DFT results

According to vdW-DF2, the CrRbCl3(100) surface (C2/c, no. 15) (film 12.0 angstroms in thickness) (remark: not the ground state) has an electron affinity (EA) of 3.4 eV. According to HSE, the ScLiF4(001) surface (I41/a, no. 88) (film 5.0 angstroms in thickness) has an electron affinity (EA) of 1.5 eV. At the HISS level, the (10-11) surface of CdCo2F6 (P-31m) (13.2 Å film) shows an electron affinity (EA) of 3.5 eV. At the r2SCAN+D3(BJ) level, a 2D form of AsP3 (Pm, no. 6) (1L) (remark: doubtful) shows an electron affinity (EA) of 4.0 eV. At the GGA-PBEsol level, the AgRbH2Br4(010) surface (I222, no. 23) (film 8.1 angstroms in thickness) shows an electron affinity (EA) of 2.8 eV. At the sX-LDA level, the NaRbS(100) surface (P4/nmm, no. 129) (film 4.7 angstroms in thickness) shows an electron affinity (EA) of 1.2 eV. According to HSE06+D3, a 2D form of ordered Hf0.8Zr0.2SSe (Cm, no. 8) (1L) (remark: doubtful) has an electron affinity (EA) of 4.8 eV. According to r2SCAN+D3(BJ)-ATM, a sheet of SnAu2F8 (P-1) (2 layers) has an electron affinity (EA) of 7.2 eV. At the HSE level, neutral Vac(La) in a sheet of LaH2Cl (72-atom simulation cell) (remark: doubtful: the cell's symmetry or starting geometry may have kept it from a lower structure) shows an electron affinity (EA) of 4.6 eV. At the HSEsol level, the (11-20) surface of BaAgBi (P63/mmc) (9.8 Å film) shows an electron affinity (EA) of 3.0 eV. According to GGA-PBEsol, a sheet of WMo2S5Te (remark: doubtful) has an electron affinity (EA) of 3.6 eV. According to GGA-PBEsol, the In2BaTe4(100) surface (I422, no. 97) (film 8.5 angstroms in thickness) has an electron affinity (EA) of 4.0 eV. According to r2SCAN+SOC, the (010) surface of Ge3Se4 (C2/m) (7.4 Å film) has an electron affinity (EA) of 4.6 eV. According to GGA-PBEsol, the ordered Mg0.5Hg0.5S(010) surface (Pna21, no. 33) (film 4.1 angstroms in thickness) has an electron affinity (EA) of 3.9 eV. According to TASK, a 2D form of PtTeCl2 (P-1, no. 2) (1L) has an electron affinity (EA) of 5.2 eV. At the rMS-RPBEl level, the (110) surface of Rb2Te5 (C2/m) (6.7 Å film) shows an electron affinity (EA) of 2.4 eV. At the rVV10 level, a sheet of SnSSe (C2/c) (3 layers) shows an electron affinity (EA) of 5.5 eV. At the HISS+SOC level, the BiAs3Se6(010) surface (P21/m, no. 11) (film 7.7 angstroms in thickness) shows an electron affinity (EA) of 4.8 eV. According to r²SCAN, the (010) surface of LaCuO3 (Pbcm) (12.6 Å film) has an electron affinity (EA) of 4.0 eV. According to MS1, the VScO4(010) surface (P2/c, no. 13) (film 15.6 angstroms in thickness) has an electron affinity (EA) of 5.3 eV. At the GGA-PBEsol level, the PbFCl-type BaFI(100) surface (film 13.8 angstroms in thickness) shows an electron affinity (EA) of 1.4 eV. According to HISS+SOC, the Sb2OS2(100) surface (Cmc21, no. 36) (film 3.9 angstroms in thickness) (remark: doubtful: the cells may differ in a second way, such as a distortion that only some of them made, so their differences needn't come from the stated change) has an electron affinity (EA) of 3.9 eV. At the HSEsol level, a (110)-cut slab of InZnPtZr (thickness ~9 Å, Al replacing the outermost In atoms) shows an electron affinity (EA) of 4.4 eV. At the GGA-PBEsol level, the ordered Sn0.4Ge0.6S0.4Se0.6(010) surface (Cm, no. 8) (film 7.9 angstroms in thickness) shows an electron affinity (EA) of 4.0 eV. According to HSEsol, the InTlF3(110) surface (C2/m, no. 12) (film 12.5 angstroms in thickness) has an electron affinity (EA) of 3.1 eV. At the HSEsol level, a 2D form of ordered ScOCl0.5Br0.5 (remark: doubtful) shows an electron affinity (EA) of 3.5 eV. At the LAK level, the CdPb2Se2Te(11-20) surface (P-3m1, no. 164) (film 8.6 angstroms in thickness) shows an electron affinity (EA) of 3.5 eV. According to r2SCAN+rVV10, the YLiS2(100) surface (I41/amd, no. 141) (film 10.8 angstroms in thickness) has an electron affinity (EA) of 3.2 eV. According to GGA-PBEsol, the ordered PbS0.25Se0.25Te0.5(010) surface (Cm, no. 8) (film 11.0 angstroms in thickness) has an electron affinity (EA) of 4.1 eV. At the DFT-LDA level, the ordered In0.6Ga0.4P(100) surface (C2, no. 5) (film 4.5 angstroms in thickness) shows an electron affinity (EA) of 4.5 eV. At the PBEsol+U level, the Bi2UO6(11-20) surface (P-3m1, no. 164) (film 3.9 angstroms in thickness) shows an electron affinity (EA) of 3.5 eV. According to HSE, the beta1-UK2F6(10-10) surface (film 5.7 angstroms in thickness) has an electron affinity (EA) of 1.4 eV.